{"formula": "reaction Rh(C2H4)2(acac)* → Rh(C2H4)(acac)* + C2H4* on Rh(111) precovered with 7.6 CO per nm²", "case": "1.57 nm² cell, acac: acetylacetonate", "xc": "r2SCAN+rVV10//rev-vdW-DF2", "remark": "the same calculation in rev-vdW-DF2 missed its lab check on clean surfaces' barriers; the barrier may be far too high, as the path may not begin at the reactant's lowest pose; a lower path may have been missed; any barrier to entering the layer is left out; no saddle was found on the path; the slab's lower magnetic state isn't used", "energy of the proposed path's top relative to the gas-phase reactant [eV]": -1.69}